{"formula": "NbSeTe", "sg": "P-3m1", "case": "2D sheet, 2 layers", "xc": "PBE+D3(BJ)", "D(E) averaged from about 0.2 eV below to about 0.2 eV above E_F [states/eV per atom]": 0.991}
{"formula": "B2 CaCd", "sg": "Pm-3m", "xc": "DFT-PBEsol", "D(E) averaged from about 0.2 eV below to about 0.2 eV above E_F [states/eV per atom]": 0.640}
{"formula": "FeCoNi2", "sg": "P4mm", "case": "(110) surface, 6.9 Å film", "xc": "DFT-PBEsol", "D(E) averaged from about 0.2 eV below to about 0.2 eV above E_F [states/eV per atom]": 1.217, "spin polarization near the Fermi level [%]": -67.06, "highest spin moment of any atom [Bohr magnetons]": 2.913}
{"formula": "Ta2ZrC3", "sg": "Immm", "xc": "DFT-PBE", "D(E) averaged from about 0.2 eV below to about 0.2 eV above E_F [states/eV per atom]": 0.296}